Simulation summary

Q: What does r2SCAN give for YOsB₂ in Pnma?
A: The imaginary dielectric function ε2 (interband only) at 0.5 eV is 60, the imaginary dielectric function ε2 (interband only) at 0.75 eV is 26, the imaginary dielectric function ε2 (interband only) at 1 eV is 16, the imaginary dielectric function ε2 (interband only) at 1.25 eV is 16, the imaginary dielectric function ε2 (interband only) at 1.5 eV is 21 and the imaginary dielectric function ε2 (interband only) at 2 eV is 19.

Q: What does r2SCAN give for half-Heusler NiZnSb?
A: The imaginary dielectric function ε2 (interband only) at 3 eV is 15 and the imaginary dielectric function ε2 (interband only) at 5 eV is 10.